## Zr2Au3 in P4/nmm, tetragonal
GGA-PBEsol results
electronic density of states near the Fermi level (within about 0.2 eV): 0.475 states/eV per atom
polycrystalline shear modulus in the Voigt-Reuss-Hill approximation: 57.37 GPa
modulus of elasticity (Hill average): 153.5 GPa
elastic constant C11: 190.7 GPa
elastic constant C12: 152.0 GPa
elastic constant C13: 118.9 GPa

## Nb5Pd in Cmmm, orthorhombic, (010)-plane biaxial strain: -2%
DFT-LDA results
electronic density of states near the Fermi level (within about 0.2 eV): 0.905 states/eV per atom

## MgRhCuGa in F-43m
DFT-LDA results
electronic density of states near the Fermi level (within about 0.2 eV): 0.426 states/eV per atom
Fermi-surface average of vF: 7.413 10⁵ m/s

## SrBa in Pm-3m, cubic
r²SCAN+D3(BJ)+SOC results
electronic density of states near the Fermi level (within about 0.2 eV): 1.429 states/eV per atom
Fermi-surface average of vF: 2.574 10⁵ m/s

## LaRh2Si2N in I4/mmm, +1.5% biaxial strain in the (100) plane
r²SCAN results
electronic density of states near the Fermi level (within about 0.2 eV): 0.347 states/eV per atom
total energy per atom referenced to zero strain: 6.160 meV per atom
⟨σ∥⟩ (tension positive): 4.112 GPa

## MgCdPt2In2 in P-4m2, tetragonal, (001)-plane biaxial strain: -1%
HSEsol results
electronic density of states near the Fermi level (within about 0.2 eV): 0.413 states/eV per atom
⟨σ∥⟩ (tension positive): -0.355 GPa

## AgGa2Ge in P4/mmm
WC results
electronic density of states near the Fermi level (within about 0.2 eV): 0.352 states/eV per atom

## MgPt4AgSb in P4/mmm, tetragonal
DFT-LDA results
electronic density of states near the Fermi level (within about 0.2 eV): 0.265 states/eV per atom

## RuCoNiAl3 in P4mm, tetragonal
rMS-RPBEl results
electronic density of states near the Fermi level (within about 0.2 eV): 0.350 states/eV per atom

## YSc2InN in P4/mmm, tetragonal, uniaxial strain ∥ [110]: +0.75%
MS-B86bl results
electronic density of states near the Fermi level (within about 0.2 eV): 0.485 states/eV per atom
total energy per atom referenced to zero strain: 0.481 meV per atom
uniaxial tensile stress (negative in compression): 1.528 GPa

## IrRh in P-6m2, hexagonal
optB88-vdW results
electronic density of states near the Fermi level (within about 0.2 eV): 1.492 states/eV per atom
Fermi-surface average of vF: 4.125 10⁵ m/s

## CaInGe in C2/m, monoclinic
r²SCAN+D3(BJ) results
electronic density of states near the Fermi level (within about 0.2 eV): 0.252 states/eV per atom

## Y3ZrO in Pm-3m
HSE12 results
electronic density of states near the Fermi level (within about 0.2 eV): 0.822 states/eV per atom

## Al4NAs3 in Amm2, orthorhombic, (001)-plane biaxial strain: +0.5%
GGA-PBEsol results
remark: doubtful: the average over energy may be far from the value at the Fermi level itself, and can even change the other way
electronic density of states near the Fermi level (within about 0.2 eV): 0.136 states/eV per atom

## AlB2-type CaSi2 in P6/mmm, at 5 GPa
WC results
electronic density of states near the Fermi level (within about 0.2 eV): 0.471 states/eV per atom
Fermi-surface average of vF: 6.650 10⁵ m/s

## TaZn2 in Immm, orthorhombic, fixed TaPd2 cell
r²SCAN results
electronic density of states near the Fermi level (within about 0.2 eV): 0.865 states/eV per atom
Fermi-surface average of vF: 3.379 10⁵ m/s
directionally averaged bare plasma frequency: 4.833 eV
direction-averaged ρλ: 8.759 10⁻¹⁶ Ω m²

## CaAgSi3 in I4mm, tetragonal
HSE results
electronic density of states near the Fermi level (within about 0.2 eV): 0.196 states/eV per atom

## CrPt5 in P4/mmm, tetragonal
AM05 results
electronic density of states near the Fermi level (within about 0.2 eV): 1.369 states/eV per atom
degree of spin polarisation around EF: 6.36 %
largest local magnetic moment (spin contribution): 0.744 μB

## γ′-NbCo3
MS1 results
electronic density of states near the Fermi level (within about 0.2 eV): 0.613 states/eV per atom
Fermi-surface average of vF: 3.199 10⁵ m/s

## TaRu2Cu in I-4m2, tetragonal
DFT-LDA results
electronic density of states near the Fermi level (within about 0.2 eV): 1.238 states/eV per atom
Fermi-surface average of vF: 2.206 10⁵ m/s

## Mn2CoGe in F-43m, cubic, under +1.5% shear between [110] and [001]
GGA-PBEsol results
remark: doubtful
electronic density of states near the Fermi level (within about 0.2 eV): 0.831 states/eV per atom
Fermi-surface average of vF: 1.247 10⁵ m/s
degree of spin polarisation around EF: 97.34 %
largest local magnetic moment (spin contribution): 2.633 μB
total energy per atom referenced to zero strain: 1.144 meV per atom
stress in shear: 2.184 GPa

## TiVC in Pmn21
DFT-LDA results
electronic density of states near the Fermi level (within about 0.2 eV): 0.533 states/eV per atom

## KLiAl2Si2 in P4mm, tetragonal
r²SCAN results
electronic density of states near the Fermi level (within about 0.2 eV): 0.117 states/eV per atom

## Mg2CuAl in Amm2, orthorhombic
vdW-DF3-opt2 results
electronic density of states near the Fermi level (within about 0.2 eV): 0.329 states/eV per atom
Fermi-surface average of vF: 8.878 10⁵ m/s

## Ga5N2P2As in R3m, on the lattice of Al5N2P2As
DFT-LDA results
electronic density of states near the Fermi level (within about 0.2 eV): 0.056 states/eV per atom

## YZn3Ni2 in Cmmm, orthorhombic
DFT-LDA results
electronic density of states near the Fermi level (within about 0.2 eV): 0.574 states/eV per atom

## Hg3SbS4 in P-43m
GGA-PBEsol results
electronic density of states near the Fermi level (within about 0.2 eV): 0.637 states/eV per atom

## RhPdAg4 in Pmmm, orthorhombic
DFT-LDA results
electronic density of states near the Fermi level (within about 0.2 eV): 0.578 states/eV per atom
degree of spin polarisation around EF: -19.54 %
largest local magnetic moment (spin contribution): 0.431 μB

## TiNiSi2 in P4/nmm
WC results
electronic density of states near the Fermi level (within about 0.2 eV): 0.731 states/eV per atom

## Ti2Ag in I4/mmm, -1.5% uniaxial strain along [001]
DFT-LDA results
electronic density of states near the Fermi level (within about 0.2 eV): 0.668 states/eV per atom
Fermi-surface average of vF: 3.338 10⁵ m/s

## VSnS2Se2 in P-3m1, trigonal, fixed NbSnS2Se2 cell
rVV10 results
electronic density of states near the Fermi level (within about 0.2 eV): 0.340 states/eV per atom
degree of spin polarisation around EF: 83.16 %
largest local magnetic moment (spin contribution): 1.229 μB

## Ti3RuPd4 in P4/mmm
AM05 results
electronic density of states near the Fermi level (within about 0.2 eV): 0.573 states/eV per atom